{"formula": "TaSeS", "sg": "R3m", "xc": "r2SCAN+rVV10", "interband ε2 (3 eV)": 6.2, "interband ε2 (5 eV)": 9.6}
{"formula": "CaMg3Zn3", "sg": "P63/m, hexagonal", "xc": "r²SCAN", "interband ε2 (3 eV)": 6.8, "interband ε2 (5 eV)": 2.2}
{"formula": "ZrNiSi2", "sg": "Cmcm, orthorhombic", "xc": "r²SCAN", "interband ε2 (3 eV)": 16, "interband ε2 (5 eV)": 12}
{"formula": "MoRhP2", "sg": "P63/mmc, hexagonal", "xc": "r²SCAN", "interband ε2 (0.5 eV)": 4.5, "interband ε2 (0.75 eV)": 5.6, "interband ε2 (1 eV)": 16, "interband ε2 (1.25 eV)": 26, "interband ε2 (1.5 eV)": 24, "interband ε2 (2 eV)": 19}
{"formula": "LaPd2Ge2", "sg": "I4/mmm, tetragonal", "xc": "r²SCAN", "interband ε2 (3 eV)": 7.9, "interband ε2 (5 eV)": 9.2}
{"formula": "Ag2Au8Ge", "sg": "P4/mmm, tetragonal", "xc": "r²SCAN", "interband ε2 (3 eV)": 6.9, "interband ε2 (5 eV)": 4.7}
{"formula": "Mn2CrSi", "sg": "Fm-3m, cubic", "xc": "r²SCAN", "interband ε2 (0.5 eV)": 37, "interband ε2 (0.75 eV)": 16, "interband ε2 (1 eV)": 16, "interband ε2 (1.25 eV)": 16, "interband ε2 (1.5 eV)": 14, "interband ε2 (2 eV)": 19}
{"formula": "YMg2CuAu4", "sg": "R-3m, rhombohedral", "xc": "r²SCAN", "interband ε2 (3 eV)": 10, "interband ε2 (5 eV)": 4.0}
{"formula": "Zr2P", "sg": "Pnma, orthorhombic", "xc": "r²SCAN", "interband ε2 (0.5 eV)": 49, "interband ε2 (0.75 eV)": 42, "interband ε2 (1 eV)": 37, "interband ε2 (1.25 eV)": 29, "interband ε2 (1.5 eV)": 26, "interband ε2 (2 eV)": 20}
{"formula": "Th6Mn23-type Y6Fe23", "xc": "r²SCAN", "interband ε2 (3 eV)": 16, "interband ε2 (5 eV)": 6.2}
{"formula": "CaPd5P", "sg": "P4/mmm", "xc": "r²SCAN", "interband ε2 (0.5 eV)": 15, "interband ε2 (0.75 eV)": 15, "interband ε2 (1 eV)": 30, "interband ε2 (1.25 eV)": 34, "interband ε2 (1.5 eV)": 23, "interband ε2 (2 eV)": 23}
{"formula": "Y2MgRh3", "sg": "P-3m1, trigonal", "xc": "r²SCAN", "interband ε2 (3 eV)": 8.6, "interband ε2 (5 eV)": 9.3}